Compound, System, Functional, Remark, Activation energy for diffusion [eV]
added argon atom in amorphous TiSi, "in one cell, at the highest saddle of the easiest endless path, with nearby atoms Ti 2.34, Ti 2.40, Ti 2.45, Si 2.68 Å away, without zero-point energy", r²SCAN, "not checked against measurements; a site's energy may be too low, if the glass itself settled; a most stable site has a host atom moved to another place, and a lower one may have been missed; the chain of hops may not join up in DFT; for H in metallic glasses such barriers are mostly above the measured ones; a learned potential made the glass", 3.12
added fluorine atom in amorphous W36Si14N50, "in one cell, at the highest saddle of the easiest endless path, with nearby atoms W 2.11, N 2.20, N 2.25, W 2.29, N 2.30, W 2.48 Å away, without zero-point energy", RPBE on rescaled r2SCAN geometries, "not checked against measurements; the glass itself settled at a site, which makes this unsure; a most stable site has a host atom moved to another place, and a lower one may have been missed; an unconverged hop may be higher; for H in metallic glasses such barriers are mostly above the measured ones; a learned potential made the glass", 3.65
added chlorine atom in amorphous Ru80P20, "single cell, highest saddle along the lowest-barrier percolating path, neighbours Ru at 2.25, 2.27, 2.29, 2.37 Å, no ZPE", PBEsol on rescaled r2SCAN geometries, "not checked against measurements; a site's energy may be too low, if the glass itself settled; a most stable site has a host atom moved to another place, and a lower one may have been missed; for H in metallic glasses such barriers are mostly above the measured ones; a learned potential made the glass", 2.14
added sulfur atom in amorphous MoN, "mean across simulation boxes, uncorrected for zero-point motion", r²SCAN, "not checked against measurements; a most stable site has a host atom moved to another place, and a lower one may have been missed; an unconverged hop may be higher; leaves out a cell with no converged saddle; for H in metallic glasses such barriers are mostly above the measured ones; a learned potential made the glass", 3.95
added chlorine atom in amorphous Al60Ti40, "mean across simulation boxes, uncorrected for zero-point motion", RPBE on rescaled r2SCAN geometries, "not checked against measurements; a site's energy may be too low, if the glass itself settled; a most stable site has a host atom moved to another place, and a lower one may have been missed; the glass itself settled at a site, which makes this unsure; the chain of hops may not join up in DFT; for H in metallic glasses such barriers are mostly above the measured ones; a learned potential made the glass", 1.88
added oxygen atom in amorphous Ni60Nb40, "in one cell, at the highest saddle of the easiest endless path, with nearby atoms Ni 1.89, Nb 2.02, Nb 2.03, Ni 2.17, Nb 2.29, Nb 2.57 Å away, without zero-point energy", r²SCAN, "not checked against measurements; a most stable site has a host atom moved to another place, and a lower one may have been missed; an unconverged hop may be higher; for H in metallic glasses such barriers are mostly above the measured ones; a learned potential made the glass", 1.66
added bromine atom in amorphous TiSi, "in one cell, at the highest saddle of the easiest endless path, with nearby atoms Ti 2.43, Si 2.53, Ti 2.64, Si 2.68, Ti 2.79, Ti 2.80, Ti 2.82 Å away, without zero-point energy", PBEsol on rescaled r2SCAN geometries, "not checked against measurements; a site's energy may be too low, if the glass itself settled; a most stable site has a host atom moved to another place, and a lower one may have been missed; for H in metallic glasses such barriers are mostly above the measured ones; a learned potential made the glass", 3.03
added boron atom in amorphous Ta36Si14N50, "in one cell, at the highest saddle of the easiest endless path, with nearby atoms N 1.54, N 1.57, Si 2.08, Ta 2.34, Ta 2.34, Ta 2.79 Å away, without zero-point energy", r²SCAN, "not checked against measurements; the glass itself settled at a site, which makes this unsure; the glass itself settled at a saddle, which makes this unsure; a most stable site has a host atom moved to another place, and a lower one may have been missed; for H in metallic glasses such barriers are mostly above the measured ones; a learned potential made the glass", 3.52
added sulfur atom in amorphous WSi2, "mean across simulation boxes, uncorrected for zero-point motion", RPBE on rescaled r2SCAN geometries, "not checked against measurements; a most stable site has a host atom moved to another place, and a lower one may have been missed; for H in metallic glasses such barriers are mostly above the measured ones; a learned potential made the glass", 3.09
added oxygen atom in amorphous Ti38B25N37, "in one cell, at the highest saddle of the easiest endless path, with nearby atoms B 1.49, B 1.69, B 1.73, Ti 2.04, Ti 2.61 Å away, without zero-point energy", r²SCAN, "not checked against measurements; a site's energy may be too low, if the glass itself settled; a most stable site has a host atom moved to another place, and a lower one may have been missed; for H in metallic glasses such barriers are mostly above the measured ones; a learned potential made the glass", 3.45
added boron atom in amorphous WSi2, "single configuration, highest saddle point along the easiest infinite (percolating) pathway, Si/W/W/W neighbours at 1.96/2.08/2.13/2.18 Å, no zero-point correction", PBEsol on rescaled r2SCAN geometries, "not checked against measurements; the glass itself settled at a site, which makes this unsure; a site's energy may be too low, if the glass itself settled; a most stable site has a host atom moved to another place, and a lower one may have been missed; for H in metallic glasses such barriers are mostly above the measured ones; a learned potential made the glass", 2.42
added boron atom in amorphous WN, "mean across simulation boxes, uncorrected for zero-point motion", r²SCAN, "not checked against measurements; a most stable site has a host atom moved to another place, and a lower one may have been missed; one hop may have a higher saddle; an unconverged hop may be higher; for H in metallic glasses such barriers are mostly above the measured ones; a learned potential made the glass", 3.28
an extra B atom in amorphous Ti60Ni40, "in one cell, at the highest saddle of the easiest endless path, with nearby atoms Ni 1.88, Ni 1.93, Ti 2.17, Ti 2.23, Ti 2.25, Ti 2.41 Å away, without zero-point energy", r²SCAN, "not checked against measurements; a most stable site has a host atom moved to another place, and a lower one may have been missed; the chain of hops may not join up in DFT; a learned potential made the glass", 2.08